formula & symmetry & case & experiment & functional & remark & calculated energy band gap [eV] \\
\hline
BaGeTeO6 & P-6c2 & - & - & HSE06 hybrid DFT & - & 4.9 \\
tetragonal Sc$_2$In$_3$Ga$_2$N$_7$ & I4mm, tetragonal & - & - & HSE06 hybrid DFT & - & 1.2 \\
orthorhombic La$_3$LuBiSb$_3$ & Amm2, orthorhombic & (001)-plane biaxial strain: -0.75% & - & HSE06 hybrid DFT & - & 0.0 \\
HfFe4Ag & F-43m & - & - & HSE06 hybrid DFT & - & 0.0 \\
ZrPd2Sb & P63/mmc & on the lattice of ZrNi2Sb & - & HSE12 & - & 0.0 \\
stannite-type copper zinc tin sulfide & - & [110] axis strained uniaxially by +1.5% & - & DFT-LDA & doubtful: the gap is so narrow that the bands may be crossed or inverted & 0.1 \\
Rb4HfSe4 & I-42m & +2.25% biaxial strain in the (001) plane & - & vdW-DF & - & 1.6 \\
CeIrSn3 & I4mm & on the lattice of CeIrGe3 & - & HSE06 hybrid DFT & - & 0.0 \\
monoclinic C$_4$H$_7$I$_2$NS$_2$ & Cc, monoclinic & [010] axis strained uniaxially by +0.8% & - & HSE06 hybrid DFT & - & 3.2 \\
orthorhombic In$_3$AlNP$_3$ & Amm2, orthorhombic & lattice parameters set to Ga$_3$AlNP$_3$ values & - & DFT (PBEsol) & - & 0.0 \\
rhombohedral Y$_2$MnZrS$_6$ & R3, rhombohedral & +1.6% biaxial (10$\bar{1}$0) strain at constant perpendicular cell length & - & HSE06 hybrid DFT & - & 2.6 \\
cubic NaVN$_2$ & Fd$\bar{3}$m, cubic & - & - & DFT (PBEsol) & - & 0.6 \\
orthorhombic Ca$_2$Y$_4$Au$_4$ZnAgIn$_6$ & Imm2, orthorhombic & - & - & r2SCAN+rVV10 & - & 0.0 \\
Zr3TiO8 & P-43m & - & - & HSE06 hybrid DFT & - & 5.2 \\
cubic RuAuP & F$\bar{4}$3m, cubic & - & - & MS1 & - & 0.0 \\
monoclinic HfSnPt$_2$Te$_8$ & C2/m, monoclinic & - & - & DFT-LDA & - & 0.0 \\
tetragonal BaSr$_3$Zr$_4$O$_{12}$ & P$\bar{4}$2m, tetragonal & (001)-plane biaxial strain: +1% & - & PBE0 & - & 5.8 \\
hexagonal silicon dioxide & P6$_3$22, hexagonal & - & SiO2 (amorphous, fused silica): band gap = 8.7 eV & MVS & - & 6.7 \\
orthorhombic Ti$_2$NbSb & Ama2, orthorhombic & (001)-plane biaxial strain: -2.25% & - & HSE06 hybrid DFT & - & 0.0 \\
AgBr & P63mc & at 3 GPa & AgBr (Fm-3m) at ambient pressure: band gap = 2.69 eV & HSE06 hybrid DFT & - & 2.1 \\
tetragonal TaNbAl$_6$ & P4/mmm, tetragonal & - & - & HSE06 hybrid DFT & - & 0.0 \\
NbZn2Ge & P4/mmm & - & - & PBEsol+DMFT & - & 0.0 \\
Pb5ZnSe5Te & P3 & - & - & DFT (PBEsol) & - & 0.5 \\
cubic KFeO$_3$ & Pm$\bar{3}$m, cubic & up-up-down magnetic order & - & DFT (PBEsol) & - & 0.0 \\